O on N's site next to a vacancy of N in wurtzite AlN (space group P63mc) (charge -1, spin 1/2, about Cs symmetry, nucleus: Al with 4 N at 1.88 to 1.91 Å, 3.44 Å from the atom with the most spin, mean of 2 alike) was studied in r²SCAN on HSE06 geometries (remark: the isotropic part lacks core polarization), where its isotropic ²⁷Al hyperfine coupling a equals 16.0 MHz and its axial ²⁷Al hyperfine coupling b (A∥ = a + 2b) equals 1.14 MHz. dissociative ionization of gas-phase MoCl<sub>3</sub> by electron impact to give MoCl<sub>2</sub>⁺ + Cl + 2e⁻ was studied in r²SCAN-D4//ωB97X-D3(BJ) (remark: not checked against measurements), where its thermochemical threshold energy at 0 K equals 12.57 eV. Heusler Au2ZrIn (space group Fm-3m) (r2SCAN structure) was studied in DFT-r2SCAN, where its product ρλ of resistivity and mean free path (constant mean free path) equals 14.6 ×10⁻¹⁶ Ω m². The reaction Ga (second layer) + Ge (top layer) → Ga (top layer) + Ge (second layer) (direct exchange between the top two layers; the two bonded atoms swap places directly, with no adatom or vacancy to help) on clean Si(001)-2×1 whose outermost atomic layer is Ge (2.36 nm² cell) was studied in rev-vdW-DF2//r²SCAN+rVV10 (remark: not checked against measurements), where its reaction energy equals -0.62 eV and its reaction energy (to the product, at the best site found) equals -0.43 eV.